Calculated properties

monoclinic indium gallium zinc oxide InGaZnO<sub>4</sub> in P2/m, Ga<sub>i</sub> defect, Ga and Zn ordered in rows, charge +2, spin 1/2, about Cs symmetry, nucleus: O with 1 Ga at 1.91 Å, 1 Zn at 2.08 Å and 2 In at 2.22 Å, 2.96 Å from the atom with the most spin, mean of 2 alike by DFT-HSE06 (remark: this charge is never the stable one) -> principal ¹⁷O hyperfine value (smallest in size) -75.4 MHz, principal ¹⁷O hyperfine value (middle in size) -75.5 MHz, principal ¹⁷O hyperfine value (largest in size) -113 MHz, core-polarization part of the isotropic ¹⁷O hyperfine coupling 8.98 MHz
quartz (SiO<sub>2</sub>) in P3<sub>2</sub>21, V<sub>Si</sub>–C<sub>Si</sub> complex, charge -3, spin 1/2, about C1 symmetry, nucleus: Si with 4 O at 1.60 to 1.62 Å, part of the defect, 4.0 Å from the atom with the most spin by DFT-HSE06 (remark: HSE06, which gave the structure, may spread the hole too far) -> net spin on the atom (in its Voronoi cell) 0.000 electrons
clean (0001) facet of Co, reaction [C6H5N]H* + CoCp2 → [C6H5N]Co(C5H5)* + CpH (CoCp2 = bis(cyclopentadienyl)cobalt) at a full inhibitor layer of aniline (bound by aniline → C6H6N* + ½ H2; 2.0 per nm²), 1.47 nm² cell by optB88-vdW//r²SCAN+rVV10 (remark: not checked against measurements; a spectator ligand has slipped on or left its metal; its electronic state is in doubt) -> activation barrier (from the adsorbed state) 1.73 eV
amorphous indium gallium zinc oxide with an atomic ratio of In:Ga:Zn = 5:1:3, Zn atom (bonded to 4 O at 1.91 to 2.07 Å), defect-free, quenched sample 4 by LAK on r²SCAN geometries (remark: such values missed their lab check; a learned potential made the glass) -> quadrupole coupling C_Q of ⁶⁷Zn 18.1 MHz